## monoclinic Cu2Ni2Ru [C2/m], +3% biaxial strain parallel to (100)
CHGNet 0.3.0 (machine-learned potential) results
elastic strain energy: 10.22 meV atom⁻¹
mean in-plane stress σ_∥ (positive = tensile): 3.885 GPa

## ScInS2Se [P2/m]
MACE-MPA-0 (machine-learned potential) results
E_f: -0.98 eV/atom

## Sc2YN3 [C2/m]
revPBE results
computed energy gap: 0.15 eV

## MnFeCo2Ni4 [Pmm2], +1% biaxial strain in the (010) plane
DFT-PBE results
volume: 11.3 Å³ per atom

## monoclinic MoS2Te2W [Pm]
DFT (LDA) results
electronic DOS in a window of about ±0.4 eV centered on the Fermi energy: 0.325 states/eV per atom

## BaSrTi2O6 [Pm], +1.6% biaxial strain in the (100) plane
rVV10 results
directionally averaged hole effective mass (harmonic mean): 1.216 m₀

## HfZrGe2O8 [I-4], +2% biaxial strain in the (100) plane
HSE06@PBE results
computed energy gap: 5.65 eV

## trigonal N2TaTi [P3m1]
DFT-PBEsol results
E_f: -1.17 eV/atom